Calculated properties

Mg2HfIn (P4/mmm), Nb_Hf, 1/8 substitution / BEEF-vdW / density of states within about 0.4 eV of the Fermi energy: 0.459 states/eV per atom
HfSnS2Te2 (P3m1), neutral Va_S (next to 3 Hf), calculated in a cell of 24 atoms / r²SCAN+D3(BJ) / density of states within about 0.4 eV of the Fermi energy: 0.347 states/eV per atom
RuNi4Si10 (C2/m) / r2SCAN meta-GGA / density of states within about 0.4 eV of the Fermi energy: 0.235 states/eV per atom
ordered Hf0.5Zr0.5Ta0.5Nb0.5Sn (C2) / r2SCAN meta-GGA / density of states within about 0.4 eV of the Fermi energy: 0.516 states/eV per atom / shear modulus (VRH average): 46.07 GPa / VRH Young's modulus: 124.3 GPa / alloy formation enthalpy from the I4mm parent compounds HfZrNb2Sn2 and HfZrTa2Sn2: 0.069 meV/atom / Poisson's ratio νH in the Hill approximation: 0.348 / longitudinal acoustic velocity (polycrystalline average): 4.391 km/s
Nb4AlC3 (P63/mmc), Mo substituting for Nb (3-fold site), 12.5% Mo / DFT (PBEsol) / density of states within about 0.4 eV of the Fermi energy: 0.356 states/eV per atom
Sc4AuSeS2 (P2/m) / r²SCAN+SOC / density of states within about 0.4 eV of the Fermi energy: 0.534 states/eV per atom
A15 Nb3Si (Pm-3n), Cr substituting for Si, 1 in 8 / HSE06 hybrid DFT / density of states within about 0.4 eV of the Fermi energy: 0.768 states/eV per atom
PtNiCuAl3 (P3m1), Ag substituting for Cu, 1 in 6 / MS-PBEl / density of states within about 0.4 eV of the Fermi energy: 0.269 states/eV per atom
CuCd6InO8 (P-42m), Zn substituting for Cd (site 3 of 3), 1 in 12 / HSE06 hybrid DFT / density of states within about 0.4 eV of the Fermi energy: 0.103 states/eV per atom / spin polarisation in the vicinity of the Fermi level: -38.88 % / total spin magnetic moment of the cell: 1.582 Bohr magnetons / largest atomic spin magnetic moment: 0.711 Bohr magnetons
Zr3PdCu2Al3 (P31m) / DFT-LDA / density of states within about 0.4 eV of the Fermi energy: 0.579 states/eV per atom
VRu2Zn (Fm-3m) / DFT (PBEsol) / density of states within about 0.4 eV of the Fermi energy: 0.820 states/eV per atom
Sr2Cu4GaSn3 (P-4m2), neutral Xe interstitial, 30-atom cell / r2SCAN meta-GGA / density of states within about 0.4 eV of the Fermi energy: 0.335 states/eV per atom
SrLa2Rh9 (R-3m), neutral Va_La, calculated in a cell of 36 atoms / HSE06 hybrid DFT / density of states within about 0.4 eV of the Fermi energy: 0.711 states/eV per atom
ScCu8Sn3 (P3m1), neutral H interstitial, 36-atom cell / HISS / density of states within about 0.4 eV of the Fermi energy: 0.248 states/eV per atom
Hf5Ir3 (P63/mcm), Au substituting for Ir, 16.7% Au / r2SCAN meta-GGA / density of states within about 0.4 eV of the Fermi energy: 0.811 states/eV per atom
IrPdNi2Si2 (P4mm), Bi_Si (next to 1 Ir, 4 Ni and 4 Pd), 1/8 substitution / DFT (PBEsol) / density of states within about 0.4 eV of the Fermi energy: 0.366 states/eV per atom
In3PAs2 (P-3m1), neutral Va_P, calculated in a cell of 24 atoms / HISS / density of states within about 0.4 eV of the Fermi energy: 0.275 states/eV per atom
ordered NbAs0.25P0.75 (Cm), neutral As_P (site 5 of 6), calculated in a cell of 32 atoms / r²SCAN+D3(BJ)+SOC / density of states within about 0.4 eV of the Fermi energy: 0.240 states/eV per atom
Mo6MnFeAl4C4 (Cm) / BEEF-vdW / density of states within about 0.4 eV of the Fermi energy: 0.527 states/eV per atom / spin polarisation in the vicinity of the Fermi level: -20.64 % / largest atomic spin magnetic moment: 2.011 Bohr magnetons
NbIr2Rh (P4/mmm), neutral Ir-on-Nb antisite, 32-atom cell / r2SCAN meta-GGA / density of states within about 0.4 eV of the Fermi energy: 0.620 states/eV per atom
PdAuIn4 (P4/mmm), neutral B_i, calculated in a cell of 24 atoms / r²SCAN+D3(BJ)-ATM / density of states within about 0.4 eV of the Fermi energy: 0.304 states/eV per atom
Be2Hf (P6/mmm) / DFT (PBEsol) / density of states within about 0.4 eV of the Fermi energy: 0.577 states/eV per atom
Cu7In6 (R-3m) / AM05 / density of states within about 0.4 eV of the Fermi energy: 0.298 states/eV per atom
Zr3Ta3Al2C4 (P3m1), neutral Al_Ta (site 2 of 3), calculated in a cell of 36 atoms / r2SCAN meta-GGA / density of states within about 0.4 eV of the Fermi energy: 0.312 states/eV per atom